Simulation summary

mTASK gives Al1 Au1 Cu1 Mn1 in No. 216 an electronic density of states near the Fermi level (within about 0.4 eV) of 0.292 states/eV per atom, a spin polarization near the Fermi level of -22.30 % and a largest local magnetic moment (spin contribution) of 4.315 Bohr magnetons.
DFT-PBEsol gives neutral H in an interstitial position (H_i) in Hf1 Mo1 Zn1 Zr1 in No. 216 (32-atom cell) an electronic density of states near the Fermi level (within about 0.4 eV) of 0.758 states/eV per atom.
DFT-PBEsol predicts that Al2 Cu1 Zr1 in No. 123 has an electronic density of states near the Fermi level (within about 0.4 eV) of 0.408 states/eV per atom.
hybrid DFT (HSE06) gives a neutral vacant Ca site (Va_Ca) (site 1 of 2) in ordered Ca4As2.5P0.5 in No. 82 (28-atom cell) an electronic density of states near the Fermi level (within about 0.4 eV) of 0.403 states/eV per atom.
r2SCAN+rVV10 predicts that Co1 Ni2 Pd1 in No. 187 has an electronic density of states near the Fermi level (within about 0.4 eV) of 1.056 states/eV per atom, a spin polarization near the Fermi level of -68.16 % and a largest local magnetic moment (spin contribution) of 2.087 Bohr magnetons.
DFT (LDA) predicts that LiIr2AgO6 in R3 has an electronic density of states near the Fermi level (within about 0.4 eV) of 0.644 states/eV per atom.
r2SCAN-L gives WSi5C5N in P1 (far pair) an electronic density of states near the Fermi level (within about 0.4 eV) of 0.438 states/eV per atom.
DFT-PBEsol predicts that a neutral Zr interstitial in ZrTaV2Ge2 in P4mm (24-atom cell) has an electronic density of states near the Fermi level (within about 0.4 eV) of 0.613 states/eV per atom.
TM predicts that substitutional Al on the C site (Al_C) in C1 Si5 Sn2 in No. 6 (1 in 4) has an electronic density of states near the Fermi level (within about 0.4 eV) of 0.188 states/eV per atom.
SCAN+rVV10 gives substitutional Hf on the Ti site (Hf_Ti) (14-fold site) in ordered TiFe2Al0.5Ga0.5 in No. 51 (25% Hf) (remark: doubtful: the cells may be in different spin or electronic states, so their differences needn't come from the stated change) an electronic density of states near the Fermi level (within about 0.4 eV) of 0.611 states/eV per atom, a spin polarization near the Fermi level of -26.56 %, a cell spin magnetic moment of 11.03 Bohr magnetons and a largest local magnetic moment (spin contribution) of 2.175 Bohr magnetons.
DFT-PBEsol gives B2 Co5 P1 in No. 69 (remark: doubtful: it relaxed to a cell whose proportions differ from the given one's by over 8%) an electronic density of states near the Fermi level (within about 0.4 eV) of 0.954 states/eV per atom, a spin polarization near the Fermi level of -23.14 % and a largest local magnetic moment (spin contribution) of 0.522 Bohr magnetons.
DFT-PBEsol gives substitutional B on the C site (B_C) (site 2 of 3) in C3 Mo4 Si1 in No. 25 (8.33% B) an electronic density of states near the Fermi level (within about 0.4 eV) of 0.403 states/eV per atom.
DFT-PBEsol predicts that Sc3InHf2N6 in Pm has an electronic density of states near the Fermi level (within about 0.4 eV) of 0.184 states/eV per atom.
HLE17 gives Ba1 In5 Pt1 in No. 123 an electronic density of states near the Fermi level (within about 0.4 eV) of 0.402 states/eV per atom.
DFT (r2SCAN) gives a neutral Pd vacancy (site 2 of 3) in Mn2Pd5Sb in Pbam (32-atom cell) an electronic density of states near the Fermi level (within about 0.4 eV) of 0.360 states/eV per atom, a cell spin magnetic moment of 0.076 Bohr magnetons and a largest local magnetic moment (spin contribution) of 4.275 Bohr magnetons.
OFR2 predicts that substitutional Sb on the Zr site (Sb_Zr) in rock salt zirconium carbide in No. 225 (1 in 16) has an electronic density of states near the Fermi level (within about 0.4 eV) of 0.195 states/eV per atom.
hybrid DFT (HSE06) gives Pd substituting for Rh in HfZrMoRh in P4mm (1 in 8) an electronic density of states near the Fermi level (within about 0.4 eV) of 0.602 states/eV per atom.
DFT (LDA) predicts that Ge11 Sn1 in No. 146 has an electronic density of states near the Fermi level (within about 0.4 eV) of 0.058 states/eV per atom.
hybrid DFT (HSE06) predicts that a neutral Pd vacancy in BaPtPd2 in C2/m (36-atom cell) has an electronic density of states near the Fermi level (within about 0.4 eV) of 0.427 states/eV per atom.
DFT (r2SCAN) predicts that substitutional Ni on the Al site (Ni_Al) (11-fold site) in δ-Pd2Al3 in No. 164 (1 in 27) has an electronic density of states near the Fermi level (within about 0.4 eV) of 0.282 states/eV per atom.
DFT (LDA) predicts that a neutral vacant Co site (Va_Co) (site 2 of 3) in Co9 Mo1 Ti2 in No. 160 (36-atom cell) has an electronic density of states near the Fermi level (within about 0.4 eV) of 1.374 states/eV per atom, a spin polarization near the Fermi level of -5.47 %, a cell spin magnetic moment of 2.588 Bohr magnetons and a largest local magnetic moment (spin contribution) of 0.364 Bohr magnetons.
r2SCAN+D3(BJ)-ATM+SOC predicts that Mo1 Si1 Ti1 in No. 62 has an electronic density of states near the Fermi level (within about 0.4 eV) of 0.472 states/eV per atom.
hybrid DFT (HSE06) predicts that TaNbCoSi2 in Imm2 has an electronic density of states near the Fermi level (within about 0.4 eV) of 0.425 states/eV per atom, a Voigt–Reuss–Hill shear modulus of 147.8 GPa, a VRH-averaged elastic modulus E of 367.2 GPa, an energy relative to the composition-weighted average of Nb2CoSi2 and Ta2CoSi2 in their Immm forms of -2.055 meV/atom, a ν_VRH of 0.242 and a v_L (polycrystal) of 6.811 km s⁻¹.
r2SCAN+rVV10 predicts that Ag14 In1 Sn1 in No. 123 has an electronic density of states near the Fermi level (within about 0.4 eV) of 0.273 states/eV per atom.
DFT (r2SCAN) predicts that a neutral native Ge interstitial (Ge_i) in Ca1 Ge2 Rh2 in No. 139 (25-atom cell) has an electronic density of states near the Fermi level (within about 0.4 eV) of 0.397 states/eV per atom.
MS-PBEl predicts that substitutional Ca on the In site (Ca_In) in CuAl2-type AgIn2 (1 in 16) has an electronic density of states near the Fermi level (within about 0.4 eV) of 0.374 states/eV per atom.
MS1 predicts that Mg2Sc2Pd3Pt9 in I4/mmm has an electronic density of states near the Fermi level (within about 0.4 eV) of 0.740 states/eV per atom.
hybrid DFT (HSE06) gives substitutional Ni on the Cu site (Ni_Cu) (site 2 of 2) in Cu3 Zn1 in No. 139 (1 in 24) an electronic density of states near the Fermi level (within about 0.4 eV) of 0.229 states/eV per atom.
vdW-DF3-opt2 gives Ta2 V3 W1 in No. 166 (remark: doubtful: the average over energy may be far from the value at the Fermi level itself, and can even change the other way) an electronic density of states near the Fermi level (within about 0.4 eV) of 0.757 states/eV per atom.
DFT (r2SCAN) predicts that a neutral vacant Zn site (Va_Zn) in O2 Zn1 Zr4 in No. 11 (28-atom cell) has an electronic density of states near the Fermi level (within about 0.4 eV) of 0.483 states/eV per atom.
DFT-PBEsol gives a neutral vacant Sn site (Va_Sn) in Ba1 Ni2 O7 Sn2 in No. 139 (24-atom cell) (remark: not the ground state) an electronic density of states near the Fermi level (within about 0.4 eV) of 0.568 states/eV per atom, a cell spin magnetic moment of 0.000 Bohr magnetons and a largest local magnetic moment (spin contribution) of 0.000 Bohr magnetons.
DFT-PBEsol gives N4 Ti3 V1 in No. 65 an electronic density of states near the Fermi level (within about 0.4 eV) of 0.477 states/eV per atom.